We ran SevenNet-0 (machine-learned potential) on Sb-site S (site 2 of 5) in ordered In0.2Al0.8Sb (Cm) (1 out of 15) and found that its substitutional energy is -0.74 eV.
When Li substituting for Cu in NaCu2 (Fd-3m) (1 in 16) is calculated with PET-OMat-S (machine-learned potential), the substitutional energy is -0.04 eV.
We ran r²SCAN+rVV10 on Ag substituting for Zn in C15 ZrZn2 (Fd-3m) (1 in 16) and found that its substitutional energy is 0.67 eV.
We ran PBEsol on O-site F (4-fold site) in InAlO3 (P6_3/mmc) (1 out of 18) and found that its substitutional energy is 0.88 eV.
When Ge-site Ga in Ge2SiN4 (I-42d) (1 out of 8) is calculated with SevenNet-l3i5 (machine-learned potential), the substitutional energy is 0.26 eV.
We ran r²SCAN on O substituting for F (next to 1 Hg) in Cs2HgF4 (I4/mmm) (under -1.5% of biaxial strain in the (001) plane (on the ordered crystal's own axes), 1 in 20) (remark: doubtful: it includes the strain energy of another functional's geometry) and found that its substitutional energy is 4.03 eV.
We ran PBEsol on Ga-site Pb in Sc2InGaO6 (R3) (1 out of 4) and found that its substitutional energy is 3.32 eV.
When Ta-site Nb in ZrTaTe4 (P-3m1) (1 out of 4) is calculated with PBE (remark: doubtful: it includes the strain energy of another functional's geometry), the substitutional energy is -0.33 eV.
We ran SevenNet-0 (machine-learned potential) on B-site Cl in AlB2-type ZrB2 (1 out of 16) and found that its substitutional energy is 4.32 eV.
We ran vdW-DF-cx on Se substituting for S (8-fold site) in KCu4S3 (P4/mmm) (1 in 12) (remark: doubtful: it includes the strain energy of another functional's geometry) and found that its substitutional energy is 0.57 eV.
When Ti-site Bi (site 1 of 2) in HfZrTi2S8 (Pm) (1 out of 4) is calculated with PBEsol, the substitutional energy is 3.93 eV.
We ran LDA on Se-site Sb in ZrSSe (P-6m2) (1 out of 8) (remark: doubtful: it includes the strain energy of another functional's geometry) and found that its substitutional energy is 1.83 eV.
We ran r²SCAN on Hf-site Bi in Hf2CN (P-3m1) (1 out of 18) (remark: doubtful) and found that its substitutional energy is 7.29 eV.
When Te-site I (3-fold site) in ordered Sb2Se1.5Te1.5 (P-1) (1 out of 9) is calculated with PBEsol, the substitutional energy is 0.05 eV.
When O-site N (6-fold site) in A-type Y2O3 (biaxial ε∥ = +1% on (0001), doping level 1/18) is calculated with PBE, the substitutional energy is 5.21 eV.
When As substituting for S (next to 3 Ta) in MoTaS2Se2 (P3m1) (1 in 8) is calculated with PBE (remark: doubtful: it includes the strain energy of another functional's geometry), the substitutional energy is 2.20 eV.
We ran PET-OMat-S (machine-learned potential) on W-site Nb in ordered Mo0.5W0.5S2 (P-6m2) (biaxial ε∥ = +1.6% on (0001), doping level 1/4) (remark: doubtful: it includes the strain energy of another functional's geometry) and found that its substitutional energy is -0.78 eV.
We ran MACE-MPA-0 (machine-learned potential) on Zr-site Sc in ZrTa2C3 (P-3m1) (1 out of 4) and found that its substitutional energy is 0.07 eV.
We ran PBE on Se substituting for N (site 2 of 4) in GeSi2N4 (Cc) (1 in 16) (remark: doubtful) and found that its substitutional energy is 4.97 eV.
When S-site Bi in a sheet of In6TeSe3S2 (1 out of 6) is calculated with PBEsol, the substitutional energy is 2.22 eV.
When F substituting for O (site 1 of 3) in KLaTa2O6 (Cmmm) (1 in 18) is calculated with PBEsol, the substitutional energy is 1.38 eV.
We ran PBE+D3(BJ) on Ga-site Ge (site 1 of 4) in Ga4Te2SeS (P3m1) (1 out of 16) and found that its substitutional energy is 1.35 eV.
When In-site Mg in ordered In0.5Al0.5Sb (R3m) (1 out of 7) is calculated with LDA (remark: doubtful: it includes the strain energy of another functional's geometry), the substitutional energy is 0.01 eV.
When Sb substituting for Cd in CsCdBr3 (P63/mmc) (1 in 6) is calculated with SevenNet-l3i5 (machine-learned potential), the substitutional energy is 1.04 eV.
We ran PBEsol on Zn-site Li (site 1 of 2) in Cd2Zn2S3Se (P3m1) (1 out of 8) and found that its substitutional energy is -0.03 eV.
When Mo-site Ru (site 1 of 2) in MoN (P6_3/mmc) (1 out of 16) is calculated with MACE-MPA-0 (machine-learned potential) (remark: doubtful), the substitutional energy is 1.72 eV.
When N-site S (next to 1 Ge and 2 Si) in ordered Ge0.5Si2.5N4 (I-4) (1 out of 16) is calculated with SevenNet-l3i5 (machine-learned potential), the substitutional energy is 3.48 eV.
We ran PBEsol+D3(BJ) on Si substituting for As in SrAuAs (Cmcm) (under +3% of biaxial strain in the (10-10) plane (on the ordered crystal's own axes), 1 in 8) (remark: doubtful: it includes the strain energy of another functional's geometry) and found that its substitutional energy is 0.43 eV.
We ran PBEsol on Zr-site Hf (site 1 of 2) in Zr3NbC4 (R-3m) (1 out of 12) and found that its substitutional energy is -0.08 eV.
When Bi-site Sn in a sheet of BiSbS3 (1 out of 4) is calculated with PBEsol, the substitutional energy is 0.20 eV.
When a substitutional Mn dopant in 3C-Ag (1 out of 27) is calculated with PBEsol (remark: doubtful: it includes the strain energy of another functional's geometry), the substitutional energy is 0.73 eV.
When Sb substituting for Si in Si3GeO8 (R-3) (1 in 6) is calculated with MACE-MPA-0 (machine-learned potential), the substitutional energy is 4.41 eV.